Computed values

Calculations on an O atom (bonded to 1 In and 3 Zn; 3.57 Å from the defect) at an O vacancy (charge +2; the missing O was bonded to 3 Ga and 1 Zn; nearest metals Ga at 2.1 Å, Zn at 2.3 Å, Ga at 2.4 Å, Ga at 2.4 Å and Ga at 3.1 Å) in low-density a-InGaZnO₄ model with ρ = 5.53 g·cm⁻³ with LAK on r2SCAN geometries (remark: such values missed their lab check; a learned potential made the glass) yield a ¹⁷O quadrupolar coupling constant C_Q of -1.99 MHz.
Calculations on an O atom (bonded to 1 In, 1 Ga and 1 Zn at 1.83 to 2.10 Å) in amorphous mixed oxide of indium, gallium and zinc in the atomic proportions 4:2:3 (defect-free, quenched sample 4) with HSE06 on r2SCAN geometries (remark: such values missed their lab check; a learned potential made the glass) yield a ¹⁷O quadrupolar coupling constant C_Q of 4.95 MHz.